{"compound": "half-Heusler yttrium palladium bismuthide(100) slab", "method": "r2SCAN", "surface energy σ [J/m²]": 1.0}
{"compound": "orthorhombic Sm3TaO7(011) slab", "space_group": "Cmcm", "method": "r2SCAN", "surface energy σ [J/m²]": 1.0}
{"compound": "monoclinic NaTlBaO3(131) slab", "space_group": "Cc", "method": "r2SCAN", "surface energy σ [J/m²]": 0.6}
{"compound": "orthorhombic Sc4As3S(201) slab", "space_group": "Cmmm", "method": "r²SCAN+rVV10", "surface energy σ [J/m²]": 0.8}
{"compound": "monoclinic P4O3S6(011) slab", "space_group": "P2_1/m", "method": "r²SCAN+rVV10", "surface energy σ [J/m²]": 0.1}
{"compound": "MnSbS3", "space_group": "C2/m", "system": "(001) surface", "method": "r²SCAN+rVV10", "surface energy σ [J/m²]": 0.2}
{"compound": "monoclinic K2ZrTe3(11-1) slab", "space_group": "P2_1/m", "method": "r2SCAN", "surface energy σ [J/m²]": 0.3}
{"compound": "orthorhombic Ti5Ru6Al(100) slab", "space_group": "Immm", "method": "r2SCAN", "surface energy σ [J/m²]": 2.8}
{"compound": "orthorhombic GdPdAl(210) slab", "space_group": "Pnma", "method": "r2SCAN", "surface energy σ [J/m²]": 1.2}
{"compound": "cubic Gd4Bi3(310) slab", "space_group": "I-43d", "method": "r²SCAN+rVV10", "surface energy σ [J/m²]": 1.0}
{"compound": "tetragonal SrMg8Hg16Cd7S32(110) slab", "space_group": "I-42m", "method": "r2SCAN", "surface energy σ [J/m²]": 0.4}
{"compound": "orthorhombic Mo2Ni6P3(021) slab", "space_group": "Pmmn", "system": "without spin polarization", "method": "r2SCAN", "surface energy σ [J/m²]": 2.0}